Computed values

crystal  space group  case  theory  remark  result
dissociative electron capture by gaseous HfCl<sub>2</sub>(NH<sub>3</sub>) to give HfCl(NH<sub>3</sub>) + Cl⁻  -  -  B2GP-PLYP-D3(BJ)//ωB97X-D3(BJ)  not checked against measurements  thermochemical threshold at 0 K 1.38 eV
orthorhombic Ni<sub>4</sub>SiY  Cmmm, no. 65  with the a axis shorter than b  r2SCAN  not checked against measurements  ballistic conductance per unit area across the (001) plane 0.680 ×10¹⁵ S/m²; ballistic conductance per unit area across the (100) plane 0.581 ×10¹⁵ S/m²; ballistic conductance per unit area across the (010) plane 0.728 ×10¹⁵ S/m²; ballistic conductance per unit area across the (110) plane 0.611 ×10¹⁵ S/m²; ballistic conductance per unit area across the (101) plane 0.645 ×10¹⁵ S/m²; ballistic conductance per unit area across the (011) plane 0.717 ×10¹⁵ S/m²